Simulation summary

Si2CN4 (Aea2), Mo_{i}
functional: r²SCAN
remark: the spin is unsure; a lower state may be missing
local moment on the Mo atom (charge -3, in its PAW sphere): 0.82 μB
local moment on the Mo atom (charge -4, in its PAW sphere): 1.55 μB